Crystal  Space group  Case  Functional  Result  measured
Ca2FeH6  Fm-3m, cubic  -  DFT (PBEsol)  density 2.834 g/cm³; mean distance to the nearest neighbour 1.782 Å; lattice constant a 6.931 Å; mean distance from the Ca site to its 12 nearest neighbours 2.455 Å  -
Zn3HgSSeTe2  Cm  -  r2SCAN meta-GGA  density 6.037 g/cm³; mean distance to the nearest neighbour 2.477 Å; lattice constant a 8.457 Å; lattice constant b 8.416 Å; lattice constant c 7.246 Å; β of the conventional cell 125.5 °  -
CsCuC2  P4/mmm, tetragonal  -  HSE06 hybrid DFT  density 3.158 g/cm³; mean distance to the nearest neighbour 1.954 Å; lattice constant a 4.838 Å; lattice constant c 4.953 Å; mean distance from the Cu site to its 2 nearest neighbours 1.856 Å  -
KNa2P  Pmmn  -  HSE06 hybrid DFT  density 1.716 g/cm³; mean distance to the nearest neighbour 3.062 Å; lattice constant a 4.923 Å; lattice constant b 6.444 Å; lattice constant c 7.082 Å; mean distance from the K site to its 16 nearest neighbours 3.827 Å  -
AsPO4  Cmcm, orthorhombic  -  r2SCAN meta-GGA  density 3.548 g/cm³; mean distance to the nearest neighbour 1.598 Å; lattice constant a 6.608 Å; lattice constant b 6.421 Å; lattice constant c 7.497 Å; mean distance from the As site to its 8 nearest neighbours 2.391 Å  -
Mn6InGaC2  Fm-3m  +1% uniaxial strain along [001]  r2SCAN meta-GGA  density 6.811 g/cm³; mean distance to the nearest neighbour 2.180 Å; shortest distance from C to its first shell of neighbours 2.009 Å; longest distance from C to its first shell of neighbours 2.033 Å; mean transverse strain -0.186 %  -
KBaI3  Cmcm, orthorhombic  -  r2SCAN meta-GGA  density 3.826 g/cm³; mean distance to the nearest neighbour 3.459 Å; lattice constant a 4.917 Å; lattice constant b 15.87 Å; lattice constant c 12.40 Å; mean distance from Ba to its 6 nearest neighbours 3.446 Å  -
L12 TiNi3  -  -  r2SCAN meta-GGA  density 8.145 g/cm³; mean distance to the nearest neighbour 2.527 Å; lattice constant a 3.574 Å; mean distance from the Ni site to its 12 nearest neighbours 2.527 Å  -
SrCaCdGa  F-43m, cubic  -  DFT (PBEsol)  density 4.686 g/cm³; mean distance to the nearest neighbour 3.291 Å; lattice constant a 7.601 Å; mean distance from the Cd site to its 8 nearest neighbours 3.291 Å  -
MgZrIrMn  F-43m, cubic  -  r2SCAN meta-GGA  density 8.821 g/cm³; mean distance to the nearest neighbour 2.809 Å; lattice constant a 6.488 Å; mean distance from the Mn site to its 8 nearest neighbours 2.809 Å  -
AgZnVS4  I-4, tetragonal  -  DFT (PBEsol)  density 3.830 g/cm³; mean distance to the nearest neighbour 2.223 Å; lattice constant a 5.517 Å; lattice constant c 10.04 Å; mean distance from S to its 2 nearest neighbours 2.233 Å  -
Ba2InSi3  Cm, monoclinic  -  DFT (PBEsol)  density 4.907 g/cm³; mean distance to the nearest neighbour 2.771 Å; lattice constant a 12.26 Å; lattice constant b 4.392 Å; lattice constant c 7.425 Å; β of the conventional cell 126.7 °  -
ReCoGe  P6_3/mmc, hexagonal  -  r2SCAN meta-GGA  density 13.74 g/cm³; mean distance to the nearest neighbour 2.456 Å; lattice constant a 4.128 Å; lattice constant c 5.205 Å; mean distance from the Re site to its 14 nearest neighbours 2.699 Å  -
K2LuAlO4  P2/m  -  r2SCAN meta-GGA  density 5.384 g/cm³; mean distance to the nearest neighbour 2.200 Å; lattice constant a 5.472 Å; lattice constant b 3.182 Å; lattice constant c 6.365 Å; β of the conventional cell 106.7 °  -
TiPdGe  P-6m2, hexagonal  -  r2SCAN meta-GGA  density 8.188 g/cm³; mean distance to the nearest neighbour 2.604 Å; lattice constant a 4.283 Å; lattice constant c 2.897 Å; mean distance from the Pd site to its 3 nearest neighbours 2.473 Å  -
VW2NbC4  Cmmm, orthorhombic  -  r2SCAN meta-GGA  density 11.35 g/cm³; mean distance to the nearest neighbour 2.145 Å; lattice constant a 6.144 Å; lattice constant b 8.674 Å; lattice constant c 3.072 Å; mean distance from the W site to its 6 nearest neighbours 2.172 Å  -
FePdRhGe  F-43m, cubic  -  DFT (PBEsol)  density 10.34 g/cm³; mean distance to the nearest neighbour 2.602 Å; lattice constant a 6.010 Å; mean distance from the Pd site to its 8 nearest neighbours 2.602 Å  -
La3ScS4  Pm-3m  -  r2SCAN meta-GGA  density 5.094 g/cm³; mean distance to the nearest neighbour 2.886 Å; lattice constant a 5.772 Å; mean distance from Sc to its 6 nearest neighbours 2.886 Å; mean distance from La to its 6 nearest neighbours 2.886 Å  -
NbGe  P6_3/mmc, hexagonal  -  r2SCAN meta-GGA  density 7.598 g/cm³; mean distance to the nearest neighbour 2.639 Å; lattice constant a 3.910 Å; lattice constant c 5.465 Å; mean distance from the Nb site to its 6 nearest neighbours 2.639 Å  -
YIn2AlN4  I-4, tetragonal  -  r2SCAN meta-GGA  density 5.667 g/cm³; mean distance to the nearest neighbour 2.020 Å; lattice constant a 4.892 Å; lattice constant c 9.832 Å; mean distance from the Y site to its 4 nearest neighbours 2.239 Å  -
Sc2S3  Immm  -  r2SCAN meta-GGA  density 2.859 g/cm³; mean distance to the nearest neighbour 2.566 Å; lattice constant a 3.678 Å; lattice constant b 5.131 Å; lattice constant c 11.45 Å; mean distance from the S site to its 4 nearest neighbours 2.578 Å  Sc2S3 (orthorhombic, Fddd): density = 2.91 g/cm³ (298 K)
Hf2CB  P4/nmm, tetragonal  -  r2SCAN meta-GGA  density 11.95 g/cm³; mean distance to the nearest neighbour 2.301 Å; lattice constant a 3.348 Å; lattice constant c 9.421 Å; mean distance from the B site to its 6 nearest neighbours 2.387 Å  -
Li3AsO4  I-42m, tetragonal  -  r2SCAN meta-GGA  density 3.203 g/cm³; mean distance to the nearest neighbour 1.795 Å; lattice constant a 4.408 Å; lattice constant c 8.523 Å; mean distance from the As site to its 4 nearest neighbours 1.696 Å  Li3AsO4 (orthorhombic, Pnma): density = 3.07 g/cm³
CaFePtSi2  I-4m2, tetragonal  -  r2SCAN meta-GGA  density 7.179 g/cm³; mean distance to the nearest neighbour 2.506 Å; lattice constant a 4.011 Å; lattice constant c 9.984 Å; mean distance from the Fe site to its 4 nearest neighbours 2.356 Å  -